First-principles data

Within ωB97M-V with measured sublimation enthalpies, the reaction 1/2 [RhCl(PF3)2]2(g) + 1/4 N2H4(g) → Rh(s) + 2 PF3(g) + 1/4 N2(g) + HCl(g) (remark: this method missed its lab check) is found to have a reaction enthalpy at 298 K of 0.45 eV. Within ωB97M(2) with measured sublimation enthalpies and rev-vdW-DF2's formation energy of the solid, the reaction Ti(CH3)2Cp2(g) + Si2H6(g) → TiSi2(s) + 4 CH3CCH(g) + 3 H2(g) (remark: the same calculation in ωB97M-V missed its lab check) is found to have a reaction enthalpy at 298 K of 4.94 eV. Within ωB97M(2) with measured sublimation enthalpies, the reaction W((CH3)3CN)2(N(CH3)2)2(g) + 2 (CH3)2NNH2(g) → W(s) + 4 HN(CH3)2(g) + 3 CH3NCH2(g) + CH3CN(g) (remark: the same calculation in ωB97M-V missed its lab check) is found to have a reaction enthalpy at 298 K of 3.27 eV. Within ωB97M-V with measured sublimation enthalpies and rev-vdW-DF2's formation energy of the solid, MoSi2(s) formation via MoI4(g) + 12 SiH2Cl2(g) → MoSi2(s) + 8 SiHCl3(g) + 2 SiI2(g) + 8 H2(g) (remark: this method missed its lab check) is found to have a reaction enthalpy at 298 K of -2.10 eV. Within CCSD(T) with measured sublimation enthalpies, the reaction Pt(CH3)3Cp(g) + 8 N2H4(g) → Pt(s) + 8 HCN(g) + 7 H2(g) + 8 NH3(g) is found to have a reaction enthalpy at 298 K of -3.39 eV. the reaction Cu(hfac)(cod)(g) + 18/5 H2O(g) → Cu(s) + cod(g) + 14/5 CO2(g) + 11/10 C2H2(g) + 6 HF(g) (cod: 1,5-cyclooctadiene, hfac: hexafluoroacetylacetonate) was studied in ωB97M-V with measured sublimation enthalpies (remark: this method missed its lab check), where its reaction enthalpy at 298 K equals 0.46 eV. the reaction MoH2Cp2(g) + 26/3 O3(g) → Mo(s) + 10 CO2(g) + 6 H2O(g) was studied in ωB97M(2) with measured sublimation enthalpies (remark: the same calculation in ωB97M-V missed its lab check), where its reaction enthalpy at 298 K equals -73.43 eV. Within CCSD(T) with measured sublimation enthalpies and rev-vdW-DF2's formation energy of the solid, the reaction 5 TiCpCl3(g) + 31/4 Si3H8(g) → Ti5Si3(s) + 5 cyclo[CH(SiH3)CHCHCHCH](g) + 15/2 SiCl2(g) + 8 H2(g) + 31/4 SiH4(g) is found to have a reaction enthalpy at 298 K of 13.63 eV. Within ωB97M-V with measured sublimation enthalpies, the reaction Ni(CH2CHCH2)Cp(g) → Ni(s) + CpH(g) + 1/2 CH2CHCHCH2(g) + 1/2 C2H2(g) (remark: this method missed its lab check) is found to have a reaction enthalpy at 298 K of 0.08 eV. the reaction Ir(CH2CHCHCH2)Cp(g) + 4/3 O3(g) → Ir(s) + CpH(g) + 5/6 CH2CHCHCH2(g) + 2/3 CO2(g) + 4/3 O2(g) was studied in CCSD(T) with measured sublimation enthalpies, where its reaction enthalpy at 298 K equals -5.02 eV. Within ωB97M(2) with measured sublimation enthalpies, the reaction Ru(C6H6)(tmm)(g) + 10 HCHO(g) → Ru(s) + 5 C2H2(g) + 10 CO(g) + 11 H2(g) (tmm: trimethylenemethane) (remark: the same calculation in ωB97M-V missed its lab check) is found to have a reaction enthalpy at 298 K of 9.57 eV.